| formula | space group | case | theory | remark | result |
|---|---|---|---|---|---|
| low-density amorphous structure of InGaZnO₄ at 5.24 grams per cubic centimetre | - | O atom (bonded to 1 In, 1 Ga and 1 Zn; 2.85 Å from the defect) at an O vacancy holding one H (charge +1; as H on metal; the missing O was bonded to 1 In, 1 Ga and 1 Zn; nearest metals Ga at 1.6 Å, Zn at 2.1 Å, In at 2.5 Å, Zn at 3.0 Å and In at 3.6 Å) | HSE06 on r²SCAN geometries | such values missed their lab check; a learned potential made the glass | ¹⁷O quadrupolar coupling constant C_Q 5.64 MHz |
| Ru | P6₃/mmc | adsorbed H* on the (0001) facet, unreconstructed, with the A step (close-packed, with a square microfacet), on the vicinal (01-19) surface with terraces 10.5 Å wide on average, between A and B steps in turn, one H per 8.1 Å of step, with H in the terrace's middle, in an hcp hollow, bonded to 3 Ru of the terrace | PBEsol | not checked against measurements | ΔE vs. lowest-energy terrace site 0.08 eV |
| o-HfO₂ (Pca21) with 12.5 cation % Al filled layer by layer into adjacent cation planes stacked along [001] and compensating vacancies at 3.12% of the O positions | - | stress-free, Hf28Al4O62 cell | r²SCAN+rVV10 | - | average Born effective charge of Al 3.22 e; average Born effective charge of Hf 5.11 e; average Born effective charge of O -2.52 e |
| amorphous SiO2 with 4.1 OH per nm² | - | etch step (*O)3SiF + FNO(g) → (*O)2SiF2 + *ONO (FNO breaking the Si-O back bond), at the Si that starts bonded to F at 1.58, O at 1.60, O at 1.61 and O at 1.63 Å, whose 1.60 Å bond breaks, 1.45 nm² cell | r²SCAN+rVV10 | one patch of a glass that a learned potential made; one site of one small amorphous model; the reference surface relaxed to a lower form; the surface is metastable, as it has a lower form | length of the new silicon–fluorine bond in the reaction product 1.57 Å; length of the new oxygen–nitrogen bond in the reaction product 1.64 Å |
| otherwise H-covered Si(110) | - | band of the Si-H stretch of SiH bonded to Ge and two Si (one mode per cell) at the reacting site after the step SiH2Cl2(g) → SiH2Cl* + Cl* (at two bonded surface atoms (bare Ge and bare Ge)), 1.3 nm² cell | PBEsol | the product may have lower forms | harmonic frequency 2105 cm^-1 |
| bare monoclinic HfO2(001) | - | surface Hf atom (bonded to 6 O, and to O of the adsorbate; 1.1 Å below the adsorbate-free surface's top heavy atom) beside reacted acetylacetone (enol) (split into C5H7O2 (on Hf) and H (on O)), coverage 0.95 per nm² | r²SCAN on r²SCAN+rVV10 geometries | the surface is metastable, as it has a lower form; other products may be lower | Bader effective charge of hafnium in the ground state 2.62 e; Bader charge on Hf in the core-hole state, including the charge of the hole 2.76 e |
| the gas-phase reaction [Ba(OMe)2]2 → 2 Ba(OMe)2 | - | - | a collision-limit estimate on CCSD(T)//PBE0-D3(BJ) | not checked against measurements | upper-bound log10 k(p→∞) at 200 °C, with k in s⁻¹ -2.7; upper-bound log10 k(p→∞) at 300 °C, with k in s⁻¹ 1.4; upper-bound log10 k(p→∞) at 400 °C, with k in s⁻¹ 4.2 |
| sapphire (Al₂O₃) | - | Vac_O center, charge -1, spin 1/2, about C1 symmetry, nucleus: Al with 5 O at 1.83 to 2.05 Å, 3.61 Å from the atom with the most spin | PBEsol on HSE06 geometries | this charge is never the stable one | e²qQ/h of ²⁷Al -8.28 MHz; local spin population from Voronoi analysis 0.194 electrons |
| isolated slab with 6 metal-atom layers built from bulk ferroelectric Pca21 ZrO₂ in the (001) orientation | - | polar axis c, with 1 × (F⁻ added on the positive face and H⁺ added on the negative face) per 27 Å² cell | HSE06 on r²SCAN+rVV10 geometries | this method missed its lab check; sensitive to the arrangement of H; the k-mesh can miss a band edge | ionization energy from the bulk VBM at the positive polar surface 7.32 eV; ionization energy from the bulk VBM at the negative polar surface 7.51 eV |
| decomposition of adsorbed Mo(C₂H₅)Cl₃ to adsorbed MoCl₃ and adsorbed C₂H₅ on the Mo(110) surface | - | - | r²SCAN+rVV10//rev-vdW-DF2 | the same calculation in rev-vdW-DF2 missed its lab check; a bond is so stretched that an adsorbate may be little more than its pieces; only an estimate, as no saddle converged; the top lies below the separated reactants or products | forward barrier E_a,fwd, referenced to the adsorbed reactant 0.15 eV |
| the reaction SiHCH3* → SiCH3* + H* on Ni(111) | - | - | RPBE//rev-vdW-DF2 | not checked against measurements | reaction energy for separately adsorbed reactants and products -0.32 eV |
| gaseous Fe(CO)3(N2)⁺ | - | quartet, cation of: tricarbonyl(dinitrogen)iron | B2GP-PLYP-D3(BJ)//ωB97X-D3(BJ) | a ground state's spin is unsure | electronic spin-state splitting E_doublet − E_quartet -0.03 eV |